Computed values

Al₄Ga₄N₇P (Cm, monoclinic), neutral N monovacancy (site 4 of 7), 32 atoms per supercell, pure elements as reference | r2SCAN+D3(BJ)-ATM | E_form 4.1 eV
Cd2Zn2SeTe3 (P3m1) | HSE06 | theoretical width of the largest electronic gap close to EF 1.063 eV | theoretical occupied-unoccupied gap 1.063 eV
ordered AgCl₀.₅Br₀.₅(110) surface (Fmm2, orthorhombic), thickness t = 8.1 Å | HSE06 | VBM depth below vacuum 6.8 eV
FrGaS₂(001) surface (C2/c, monoclinic), thickness t = 10.9 Å | HSE06 | electron affinity (EA) 2.2 eV
Rb2OsF2Br4 (C2/m), V substituting for Os, 1 in 4 | HSE06 (remark: doubtful) | theoretical width of the largest electronic gap close to EF 1.659 eV
Mg₂Pb₂S₅Sn(112̄0) surface (R3m, rhombohedral), thickness t = 3.9 Å | r2SCAN | electron affinity (EA) 2.6 eV
Al₅Co₄Ni(110) surface (P4/mmm, tetragonal), thickness t = 4.0 Å | MEAM (force field) | surface energy per unit area 1.4 J m-2
CaGa₂Pt₂ (P4/nmm, tetragonal) | PET-MAD-S 1.6 (machine-learned potential) | lowest zone-center optical phonon frequency (negative if imaginary) 43.31 cm⁻¹
O₈Ti₄V (C2/m, monoclinic), neutral Ti monovacancy (site 3 of 3), 26 atoms per supercell, pure elements as reference | r2SCAN+rVV10 | E_form 3.8 eV
AuCu₄In (F4̄3m, cubic), neutral Cu monovacancy, periodic cell with 24 atoms | TASK | density of states within about 0.4 eV of the Fermi energy 0.297 states/eV per atom
Ta2W2Mo (R-3m), Hf substituting for W, 1 in 14 | HSE06 | density of states within about 0.4 eV of the Fermi energy 0.545 states/eV per atom
O₂Sn(001) surface (Fd3̄m, cubic), thickness t = 9.0 Å | HSE06@PBE | theoretical E_gap 2.7 eV [experiment: bulk O2Sn (phase not stated): band gap 3.5 eV (before swift heavy ion irradiation)]